First-principles data

Q: What does DFT-r2SCAN give for In-substituted GaN in the layered hexagonal phase, kept flat, with In at 8.33% cation-site occupancy (pinned to the wurtzite polymorph's (0001) surface mesh, biaxial in-plane strain of +2%, cation disorder from a single Ga<sub>44</sub>In<sub>4</sub>N<sub>48</sub> SQS) (remark: not checked against measurements)?
A: The total energy relative to the wurtzite-structure film is 469.8 meV per formula unit.

Task: estimate the DFT-r2SCAN result for interstitial Ti near the interface of SiO2 on Si(001) (model 2) (1.0 Å into the Si from interface 1, bonded to 3 O + 1 Si at charge +2, bonded to 3 O + 1 Si at charge -1) (remark: one site in one model).
Answer: E<sub>t</sub> − E<sub>v</sub> (+1/-1), Si 0.60 eV

Task: estimate the DFT-HSE06 result for a P-site vacancy close to the Al<sub>2</sub>O<sub>3</sub>/InP(001) interface (In-terminated substrate) (4.9 Å into the InP from interface 2, the lower cation-terminated (001) face of InP against Al2O3, at a site bonded to 4 In, Fermi level at the VBM of InP, against black P) (remark: one site in one model; not checked against measurements).
Answer: ΔE<sub>f</sub>, charge state +3 1.23 eV, ΔE<sub>f</sub>, charge state +2 1.72 eV, ΔE<sub>f</sub>, charge state +1 1.84 eV, ΔE<sub>f</sub>, charge state 0 2.98 eV and ΔE<sub>f</sub>, charge state -1 3.93 eV

Task: estimate the r2SCAN ΔSCF on r2SCAN+rVV10 geometries result for a C atom (in C8H21HfN2O; bonded to 2 H, N and C; one of 4 alike) of the adsorbed product of the step O-Hf(NEt2)3* + H2O → O-Hf(NEt2)2(OH)* + HNEt2 (earlier: Hf(NEt2)4 binds at O-H and loses NEt2 as HNEt2) on α-cristobalite SiO<sub>2</sub>(101) surface with 4.9 single silanol groups per nm² (adsorbate coverage of 0.61 per nm²) (remark: not checked against measurements; the product may have lower forms).
Answer: core-level C 1s binding-energy shift (relative to C bonded to 2 H, N and C in gaseous Hf(NEt2)4, a mean over 8 such atoms) -0.13 eV, initial-state part of the C 1s shift (relative to C bonded to 2 H, N and C in gaseous Hf(NEt2)4, a mean over 8 such atoms) 0.33 eV and final-state (screening) part of the C 1s shift (relative to C bonded to 2 H, N and C in gaseous Hf(NEt2)4, a mean over 8 such atoms) -0.46 eV

Q: What does B3LYP-D4/C-PCM give for the intermediate in the aqueous cleavage of the Zr-N bond of ZrF3-NH2 (a cluster model of the oxidised surface of a nitride of Zr) by HCl (3 further explicit waters, etchant at 1 mol/L, its parts already together, a path on which the metal first binds the new group; at this point: with the bond whole and a new group other than water on the metal)?
A: The d(Zr–N) for the bond to the leaving group is 2.354 angstrom.

Q: What does PBEsol (partly with r2SCAN force constants) + T-matrix and Boltzmann transport give for silicon-site iridium in beta-trisilicon tetranitride [P6<sub>3</sub>/m] (charge state +1, free-carrier scattering neglected, defect concentration 1 × 10²⁰ cm⁻³, directionally averaged) (remark: the same calculation in r2SCAN missed its lab check on dopants that give free carriers; the defect's scattering is probably a little low; this method makes the pure crystal's conductivity far too high)?
A: The phononic thermal conductivity k<sub>ph</sub> at 200 K is 54.0 W/m-K, the phononic thermal conductivity k<sub>ph</sub> at 400 K is 38.8 W/m-K and the phononic thermal conductivity k<sub>ph</sub> at 600 K is 30.1 W/m-K.

Q: What does PBEsol on r2SCAN+rVV10 geometries give for a free-standing ZrO<sub>2</sub> slab (parent phase: tetragonal P42/nmc, orientation: (101), cation layers: 6) (Miller indices based on a 3.6 × 3.6 × 5.2 Å unit cell, unpassivated, 2 Nd_Zr + 1 V_O per 45 Å² cell, Nd in the surface cation layer) (remark: the same calculation in r2SCAN+rVV10 missed its lab check; the doped film is only metastable with the dopants in the middle; includes a rearrangement of a face with the dopants in the middle)?
A: The E<sub>seg</sub> relative to the middle of the film (negative means favorable) is -0.763 eV per Nd.

Task: estimate the optB86b-vdW result for 4-layer GaSe with AbbA CaaC BccB CbbC stacking (stacking sequence read from the bottom up, capital letters denote anions) (remark: not checked against measurements; sensitive to the choice of valence shells).
Answer: E<sub>b</sub> per interface 18.68 meV Å⁻²

Q: What does harmonic transition-state theory on rev-vdW-DF2 give for the reaction Ir(EtCp)(cod)* → Ir(cod)* + (EtCp)* on Ir(211) precovered with 1.1 (EtCp) per nm² (1.82 nm² cell, cod: 1,5-cyclooctadiene) (remark: this method missed its lab check on clean surfaces' barriers; the barrier may be far too high, as the path may not begin at the reactant's lowest pose; the layer rearranges into a higher form than its reference, and a lower one may exist; the search may have missed a lower arrangement of the layer; the path may rise further; any barrier to entering the layer is left out; only an estimate, as no saddle converged; may be too fast, as any rise to the separated fragments isn't counted)?
A: The base-10 logarithm of the reaction probability per incident gas molecule at 300 °C, if not blocked by the layer is -0.8.

Q: What does CCSD(T) with measured sublimation enthalpies and rev-vdW-DF2's formation energy of the solid give for 5 Ti(N(CH<sub>3</sub>)<sub>2</sub>)4 + 9 SiH<sub>2</sub>I<sub>2</sub> → Ti<sub>5</sub>Si<sub>3</sub> + 6 SiHI<sub>3</sub> + 20 CH<sub>3</sub>NCH<sub>2</sub> + 16 H<sub>2</sub> (Ti<sub>5</sub>Si<sub>3</sub> solid, all other species gaseous)?
A: The reaction enthalpy at 298 K is 22.77 eV.

Q: What does rev-vdW-DF2 give for the reaction Si2H6* → 2 SiH3* on Co/Si-terminated CoSi(100) precovered with 2.6 acac per nm² (1.56 nm² cell, acac: acetylacetonate) (remark: this method missed its lab check on clean surfaces' barriers; the barrier may be too high, as the path starts above the reactants' lowest state)?
A: The reverse reaction barrier with respect to separately adsorbed products is 1.47 eV and the saddle-point energy with respect to the gaseous reactant is 0.66 eV.

Task: estimate the DFT-r2SCAN result for Al on Hf's site next to interstitial Cu in monoclinic HfO2 [P21/c] (in its lowest form at each charge) (remark: not checked against measurements).
Answer: relaxation volume of the defect with charge +2, electron chemical potential at the VBM 1.2 Å3, V<sub>rel</sub> (q = +2, E<sub>F</sub> = CBM) 2.9 Å3, formation energy shift per percent of tensile biaxial (001) strain, q = +2, at E<sub>F</sub> = E<sub>V</sub> 40 meV/% and strain derivative of the defect formation energy under uniaxial tension along [100], charge state +2, Fermi level at the VBM 8 meV/%